First-principles data

When Au3NbSeTe3 in R3m is calculated with DFT (PBEsol), the lowest optical phonon at the zone centre (negative if imaginary) is 37.00 cm⁻¹. We ran MACE-MPA-0 (machine-learned potential) on LaPb2TaO6 in I4/m and found that its lowest optical phonon at the zone centre (negative if imaginary) is -118.8 cm⁻¹. We ran DFT (r2SCAN) on ordered Ta0.5Nb0.5As in Imm2 ((001) plane strained biaxially by -1.2%) and found that its lowest optical phonon at the zone centre (negative if imaginary) is 134.2 cm⁻¹. When KNbS3 in Amm2 is calculated with vdW-DF3-opt1, the lowest optical phonon at the zone centre (negative if imaginary) is 80.23 cm⁻¹. We ran DFT (PBEsol) on Sc4Au3Zn in P4/mmm and found that its lowest optical phonon at the zone centre (negative if imaginary) is 49.29 cm⁻¹. When Mn5FeCo4 in P4/mmm is calculated with MEAM (force field), the lowest optical phonon at the zone centre (negative if imaginary) is 78.85 cm⁻¹. We ran SevenNet-0 (machine-learned potential) on VMoB2 in Amm2 and found that its lowest optical phonon at the zone centre (negative if imaginary) is 150.6 cm⁻¹. When Rb2NiH4 in I4/mmm is calculated with DFT (PBEsol), the lowest optical phonon at the zone centre (negative if imaginary) is 58.10 cm⁻¹. We ran DFT (PBEsol) on SnAl2C in R-3m and found that its lowest optical phonon at the zone centre (negative if imaginary) is 28.17 cm⁻¹. We ran DFT (PBEsol) on AgNCO in R3m and found that its lowest optical phonon at the zone centre (negative if imaginary) is 52.82 cm⁻¹, its mean electronic relative permittivity is 3.514 and its long-wavelength refractive index (mean over directions) is 1.875. When AgCu4NiBi2 in Pm is calculated with PET-OMat-S (machine-learned potential), the lowest optical phonon at the zone centre (negative if imaginary) is 50.93 cm⁻¹. When BaSb5O8 in P4/m is calculated with DFT (PBEsol), the lowest optical phonon at the zone centre (negative if imaginary) is -81.97 cm⁻¹.